First-principles data

We ran LAK on r2SCAN geometries on an O atom (bonded to 2 Ga and 1 Zn at 1.81 to 1.89 Å) in amorphous Ga-Zn mixed oxide with a molar Ga-to-Zn ratio of 1:1 (non-defective cell, melt-quench realization 8) (remark: such values missed their lab check; a learned potential made the glass) and found that its ¹⁷O quadrupolar coupling constant C_Q is 5.04 MHz. We ran PBE0-D3(BJ)//ωB97X-D3(BJ) on the reaction of Ga(CH$_3$O)F$_2$ with CH$_3$OH to form Ga(CH$_3$O)$_2$F and HF in the gas phase and found that its molar reaction enthalpy Δ$_r$H at T = 298 K is 23.2 kJ mol⁻¹.